Computed values

## otherwise H-covered Si(001)-2×1, band of the rock of GeH3 bonded to Ge (4 modes per cell) at the reacting site after the step Ge2H6(g) → GeH3* + GeH3* (at the two atoms of one dimer (bare Ge and bare Ge)), 2.4 nm² cell
r²SCAN+rVV10 results
remark: the product may have lower forms
intensity-weighted mean harmonic frequency: 455 cm-1
ω_harm (D in place of H): 334 cm-1

## (101) surface of α-cristobalite SiO₂ with 4.9 Q³ silanols/nm², gain peak (mostly the O-H stretch of hydrogen-bonded OH bonded to Si; the lower in wavenumber of 2 such) in the infrared difference spectrum (after less before, reacting groups only, field normal to the surface, 20 cm-1 line width) of the step O-H* + Hf(OMe)4 → O-Hf(OMe)3* + MeOH, in-plane cell area of 1.6 nm²
r²SCAN+rVV10 results
remark: such values missed their lab check in r2SCAN+rVV10; the product may have lower forms
ω_harm: 3293 cm-1

## β-Si₃N₄(0001) with 6.0 NH₂/nm² and 6.0 NH/nm², band of the wag of NH2 bonded to N (mixed with the N-N stretch of NH2 bonded to N; one mode per cell) at the reacting site after the step N-MoF5* + N2H4 → N-MoF4(NHNH2)* + HF (earlier: MoF6 binds at N-H and loses F as HF; one surface proton had also moved), in-plane cell area of 1.5 nm²
rev-vdW-DF2 results
remark: such values missed their lab check in r2SCAN+rVV10; the product may have lower forms
ω_harm: 837 cm-1

## monoclinic HfO2 [P21/c], Si on Hf's site next to a vacancy of O, charge +2, at a 3-fold site of O and a 4-fold site of O, C1 symmetry, local vibrational mode: the 2nd highest of 2
RPBE at r²SCAN's lattice results
remark: its lab check passed, but had no case like this; may lie within the host's longitudinal optical band
harmonic vibrational wavenumber: 819 cm-1